Within PET-OMat-S (machine-learned potential), Zn6S5Se (P3m1) (-0.75% biaxial strain in the (0001) plane) is found to have a volume of 21 Å³ per atom.